Calculations on the reaction La-O-H* + InMe3 → La-O-InMe2* + CH4 (next cycle's ligand exchange; following O-H* + LaCp3 → O-La(C5H5)2* + CpH and then O-La(C5H5)2* + H2O → O-La(C5H5)(OH)* + CpH and then O-La(C5H5)(OH)* + H2O → O-La(OH)2* + CpH; the grafted La is bonded to two O and two OH of the surface) on OH-terminated α-cristobalite SiO2(101) with 4.9 OH nm⁻² as single silanols (1.63 nm² cell) with HSE06-D3(BJ)//r2SCAN+rVV10 (remark: the reference surface relaxed to a lower form; the starting fragment isn't quite the equation's) yield a theoretical gap of the thin slab with its surface states (before the step) of 6.59 eV, a highest occupied level of the slab (before the step, relative to vacuum) of -7.80 eV, a lowest unoccupied level of the slab (before the step, relative to vacuum) of -1.21 eV, a theoretical gap of the thin slab with its surface states (at the transition state) of 5.17 eV, a theoretical gap of the thin slab with its surface states (after the step, with any gaseous product gone) of 5.98 eV and a highest occupied level of the slab (after the step, with any gaseous product gone, relative to vacuum) of -7.30 eV.